rhombohedral SnMgBi2O6 [R3] was studied in r2SCAN, where its E(VB) − E(VB−1) equals 0.14 eV. orthorhombic In2Cu2O5 [Pna2_1] was studied in r2SCAN, where its number of electrons in occupied 2p states per O atom equals 5.0 and its VBM-referenced center of mass of the occupied O 2p partial DOS equals -3.55 eV.